DFT results

| Compound | Case | Theory | Remark | Result |
|---|---|---|---|---|
| pristine Pt(111) | Ga atom (in C2H5Ga; bonded to C, and to 3 Pt of the surface) of reacted GaEt3 (split into C2H5Ga (on Pt) and 2 × C2H5 (on Pt)), coverage 0.94 per nm² | RPBE ΔSCF on r2SCAN+rVV10 geometries | not checked against measurements; other products may be lower | ΔBE(Ga 2p3/2) + Φ(adsorbate-free surface), relative to Ga coordinated to 3 C in gaseous GaEt3 -0.85 eV |
| clean (110) surface of GaAs | surface Ga atom (bonded to 3 As, and to P of the adsorbate; 0.5 Å below the adsorbate-free surface's top heavy atom) beside intact adsorbed PH3, coverage 0.74 per nm² | r2SCAN ΔSCF on r2SCAN+rVV10 geometries | its lab check passed, but had no case like this | XPS chemical shift of Ga 2p3/2 from the substrate component 0.11 eV; initial-state term of ΔEB(Ga 2p3/2) relative to the substrate line -0.09 eV; relaxation contribution to the Ga 2p3/2 chemical shift with respect to the substrate peak 0.20 eV |
| bare (010) β-Ga2O3 | surface Ga atom (bonded to 3 O, and to Zn of the adsorbate; 0.1 Å below the adsorbate-free surface's top heavy atom) beside reacted ZnEt2 (split into C2H5Zn (on Ga and O) and C2H5 (on Ga)), coverage 0.73 per nm² | PBEsol ΔSCF on r2SCAN+rVV10 geometries | its lab check passed, but had no case like this; the surface is metastable, as it has a lower form; other products may be lower | XPS chemical shift of Ga 2p3/2 from the substrate component 0.19 eV |
| hydroxyl-terminated MgO(111) with 13.1 bridging OH groups per square nanometer | Ga atom (bonded to 3 C, and to O of the surface) of intact adsorbed GaMe3, coverage 1.09 per nm² | r2SCAN ΔSCF on r2SCAN+rVV10 geometries | not checked against measurements | shift in gallium 2p3/2 core-electron binding energy (ΔCEBE) from Ga bonded to 3 C in the free Ga(CH₃)₃ molecule -3.52 eV; ΔBE_initial(Ga 2p3/2) vs. Ga bonded to 3 C in gas-phase GaMe3 -2.56 eV; gallium 2p3/2 core-level shift, final-state component, relative to Ga bonded to 3 C in gaseous trimethylgallium (TMGa) -0.96 eV |
| clean (10-10) surface of GaN | surface Ga atom (bonded to 3 N, and to N of the adsorbate; level with the adsorbate-free surface's top heavy atom; Ga-N 1.87 to 1.96 Å, Ga-adsorbate N 2.01 Å) beside intact adsorbed Ti(NMe2)4, coverage 1.01 per nm² | HSE06 ΔSCF on r2SCAN+rVV10 geometries | its lab check passed, but had no case like this; partly dissociated, with a bond stretched by over 18% | XPS chemical shift of Ga 2p3/2 from the substrate component -0.03 eV |
| OH-terminated m-HfO2(-111) (terminal OH: 2.3 nm⁻², bridging OH: 2.3 nm⁻²) | Ga atom (in GaHO; bonded to O, and to 3 O of the surface) of the adsorbed product of the step O-H* + O-Ga(OH)2* → (O)2Ga(OH)* + H2O (earlier: GaMe3 binds at O-H and loses Me as CH4, then H2O replaces the grafted group's Me with OH, releasing CH4 (twice)), coverage 0.76 per nm² | PBEsol ΔSCF on r2SCAN+rVV10 geometries | not checked against measurements; the product may have lower forms | shift in gallium 2p3/2 core-electron binding energy (ΔCEBE) from Ga bonded to 3 C in the free Ga(CH₃)₃ molecule -0.34 eV |
| pristine Cu(111) | Ga atom (in BrGa; bonded to Br, and to 3 Cu of the surface) of reacted GaBr3 (split into BrGa (on Cu) and 2 × Br (on Cu)), coverage 1.14 per nm² | PBEsol ΔSCF on r2SCAN+rVV10 geometries | not checked against measurements; other products may be lower | XPS chemical shift of Ga 2p3/2 vs. Ga bonded to 3 Br in GaBr3(g) (adsorbate-free surface work function added) -3.75 eV |
| OH-terminated amorphous InGaZnO4 (6.9 OH nm⁻²) | surface Ga atom (bonded to 4 O, and to N of the adsorbate; 0.8 Å below the adsorbate-free surface's top heavy atom) beside intact adsorbed Hf(NEtMe)4, coverage 0.43 per nm² | PBEsol ΔSCF on r2SCAN+rVV10 geometries | its lab check passed, but had no case like this; one small patch, and a learned potential made the glass; the surface is metastable, as it has a lower form; at best metastable, as a reacted form is lower | XPS chemical shift of Ga 2p3/2 from the substrate component 0.07 eV |